Calculated properties

r2SCAN+rVV10 predicts that a gain peak (mostly the rock of CH3 bonded to N) in the infrared difference spectrum (after less before, reacting groups only, field normal to the surface, 20 cm-1 line width) of the step Zn-O-H* + Hf(NMe2)4 → Zn-O-Hf(NMe2)3* + HNMe2 (earlier: ZnMe2 binds at O-H and loses Me as CH4, then H2O replaces the grafted group's Me with OH, releasing CH4) on hydroxylated (101) face of α-cristobalite SiO$_2$ with 4.9 OH nm⁻² present as single silanols (in-plane cell area of 1.6 nm²) (remark: not checked against measurements; the product may have lower forms) has a ΔI$_{IR}$ gained per cell (equal-height single line) of 21 km/mol.

r2SCAN+rVV10 gives a gain peak (mostly the antisymmetric deformation of CH3 bonded to C) in the infrared difference spectrum (after less before, reacting groups only, field normal to the surface, 20 cm-1 line width) of the step Si-H* + Hf(NEtMe)4 → Si-NEtMe* + HfH(NEtMe)3 on Si(100)-(2×1):H with one H bonded to each Si of every dimer (in-plane cell area of 1.2 nm²) (remark: not checked against measurements; the product may have lower forms) a ΔI$_{IR}$ gained per cell (equal-height single line) of 5.0 km/mol.